First-principles data

- Rb2LiGdCl6 (Fm-3m): r²SCAN+rVV10 normalized first moment of the occupied Cl 3p projected density of states about the VBM -1.16 eV